gaseous MgO, name: magnesium monoxide | ωB97M-V//ωB97X-D3(BJ) (remark: spin-contaminated) | Mg 3s contribution to the orbital from which the electron is removed in vertical ionisation 74 % | O 2p contribution to the orbital from which the electron is removed in vertical ionisation 12 % | hole-orbital weight outside the occupied free-atom shells (vertical ionization) 12 % | √⟨r²⟩ of the orbital emptied upon vertical ionization 1.9 angstrom